Simulation summary

- amorphous phase of InGaZnO₄ (3 K/ps quench), O atom (bonded to 1 In, 1 Ga and 2 Zn; 3.38 Å from the defect) at interstitial H (charge -1; as a hydroxyl; nearest metals Ga at 2.4 Å, In at 2.6 Å, Ga at 2.7 Å, Ga at 2.9 Å and Zn at 3.1 Å): HSE06 on r2SCAN geometries (remark: such values missed their lab check; a learned potential made the glass; metals trap two of the electrons, and in HSE06 such forms are almost never as stable as charge +1) quadrupole coupling C_Q of ¹⁷O 1.63 MHz